Formula	Symmetry	Case	Method	ε_⊥ (normal to the (0001) plane) [%]
ordered HgS0.6Se0.4	No. 160	under biaxial strain of -1% in the (0001) plane	PBEsol	0.946
wurtzite MgTe	P63mc	-1.2% biaxial strain in the (0001) plane	PBEsol	1.110
ordered In1.5Al0.5O3	No. 146	under biaxial strain of -3.6% in the (0001) plane	PBEsol	3.525
AlGaIn2N4	No. 156	under biaxial strain of -1.6% in the (0001) plane	PBEsol	0.950
Mg2Pt2TlHgSi2	P3m1	+1.6% biaxial strain in the (0001) plane	PBE	-1.334
ordered MoS0.25Se1.75	No. 156	under biaxial strain of +0.5% in the (0001) plane	PBE+D3(BJ)	-0.195
ordered In0.5Al0.5N	No. 156	under biaxial strain of -1% in the (0001) plane	PBE	0.536
Ta2NbMoCo8	P3m1	+0.8% biaxial strain in the (0001) plane	PBE	-0.603
CdO6Sn2Zn	No. 146	under biaxial strain of +1% in the (0001) plane	PBE	-0.883
WC-type MoN	No. 187	under biaxial strain of -3% in the (0001) plane	PBEsol	1.949
ordered ScTe0.5Se0.5	No. 156	under biaxial strain of -0.8% in the (0001) plane	PBE+D3(BJ)	0.657
ordered W0.5Mo0.5S2	No. 187	under biaxial strain of +1.5% in the (0001) plane	PBE+D3(BJ)	-0.498
WSeTe	P-6m2	+3% biaxial strain in the (0001) plane	rev-vdW-DF2	-1.506
LiNbS3	No. 161	under biaxial strain of -3% in the (0001) plane	r2SCAN	2.309
Ge2SiN4	R3m	+0.75% biaxial strain in the (0001) plane	PBE	-0.198
AlB4N4P	No. 160	under biaxial strain of -0.75% in the (0001) plane	PBE	0.275